According to r²SCAN, Cd2CrAl3O8 in R-3m (sheared by +2.25% between the [11-20] and [0001] axes) has a magnetic moment of 0.21 μB per atom.
According to GGA-PBEsol, Ba5MgTe5S in Cm has a calculated smallest direct gap of 1.737 eV.
At the GGA-PBEsol level, LaAgGa in P63/mmc shows a density of states within about 0.2 eV of the Fermi level of 0.874 states/eV per atom, a shear modulus (Hill average) of 27.45 GPa, a Young's modulus (Hill average) of 71.54 GPa, an elastic constant C11 of 145.5 GPa, an elastic constant C12 of 54.68 GPa and an elastic constant C13 of 51.69 GPa.
At the PET-MAD-S 1.6 (machine-learned potential) level, Au4Sn2BiSb in P2 shows a volume of 23.8 Å³ per atom.
At the PET-OMAD-S (machine-learned potential) level, Hg4Zn3Se2Te5 in R3m shows a volume of 30.1 Å³ per atom.
At the HSE level, Fe2CoMn3 in P2/m (-1.5% biaxial strain in the (010) plane, other dimensions held) shows a calculated band gap of 0.00 eV.
At the PET-OMAD-S (machine-learned potential) level, PdAu in R-3m (biaxially strained by -3% in the (11-20) plane) shows an energy relative to the unstrained cell of 18.93 meV/atom and a mean in-plane stress, positive in tension of -6.372 GPa.
At the LDA level, Ag2HgSiSeTe3 in Cm shows a formation energy of -0.04 eV per atom.
According to r²SCAN, ferroelectric LiTaO3 has a calculated band gap of 4.30 eV. Experiment gives LiTaO3 (R3c) a band gap of 4.7 eV.
At the PET-MAD-S 1.6 (machine-learned potential) level, Mg4ZnCdO6 in C2 shows a volume of 10.1 Å³ per atom.
At the SevenNet-l3i5 (machine-learned potential) level, In6NP4As in P3m1 shows an elastic constant C44 of 28.03 GPa, a Poisson's ratio (Hill average) of 0.287, a Vickers hardness (empirical estimate) of 4.621 GPa, a longitudinal speed of sound in a polycrystal of 4.528 km/s, a transverse speed of sound in a polycrystal of 2.476 km/s and an elastic Debye temperature of 281.1 K.
According to r²SCAN, Sb2CuTe4 in P3m1 has a density of states within about 0.2 eV of the Fermi level of 0.436 states/eV per atom.